formula & symmetry & theory & mean plasma energy ħω_p [eV] \\
\hline
ScCoGa$_3$ & Pnma & r2SCAN, from the Fermi surface & 3.12 \\
Ta$_3$C$_2$O & C2/m & r2SCAN, from the Fermi surface & 4.60 \\
MoPt3 & Pmmn & r2SCAN, from the Fermi surface & 3.90 \\
FeCoAs & P-62m & r2SCAN, from the Fermi surface & 1.10 \\
V$_4$AlSn & P3m1 & r2SCAN, from the Fermi surface & 2.79 \\
Mg$_3$Zr$_3$N & Fd$\bar{3}$m & r2SCAN, from the Fermi surface & 1.62 \\
WC-type MoN & P-6m2 & r2SCAN, from the Fermi surface & 7.82 \\
MgAu$_2$ & Pnma & r2SCAN+rVV10, from the Fermi surface & 7.04 \\